Calculations on Ir at an interstitial site (Ir_i) in baddeleyite-type HfO2 (spin magnetic moments of 1 and 0 μB in charge states +4 and +3, respectively) with HISS (remark: an unsure charge correction) yield a configuration coordinate displacement ΔQ for the +4/+3 transition of 1.85 amu^½ Å and a ΔR_max between charge states +4 and +3 of 0.07 Å.
With r2SCAN, we obtain for P at the N position (PN) in β-Si3N4 in P63/m (N site, CN = 3 (Si), d_avg = 1.74 Å, M = 0 μB (q = 0), 1 μB (q = -1)) (remark: one charge is never the lowest (negative U)) a configuration coordinate displacement ΔQ for the 0/-1 transition of 2.34 amu^½ Å and a ΔR_max between charge states 0 and -1 of 0.26 Å.